Computed values

Compound, System, Method, Remark, Harmonic wavenumber [cm-1]
(101) surface of α-cristobalite SiO2 with 4.9 Q³ silanols/nm², "band of the O-H stretch of OH bonded to La and Si (one mode per cell) at the reacting site before the step La-O-H* + HfCl4 → La-O-HfCl3* + HCl (earlier: LaCp3 binds at O-H and loses Cp as CpH, then H2O replaces the grafted group's Cp with OH, releasing CpH (twice)), cell covering 1.6 square nanometres", rev-vdW-DF2, "such values missed their lab check in r2SCAN+rVV10; other bonds also changed, which the equation doesn't show", 3635